Calculated properties

titanium aluminum carbide 312 (Ti3AlC2) [P63/mmc, no. 194] | MACE-MPA-0 (machine-learned potential) | volume: 12.7 Å³ per atom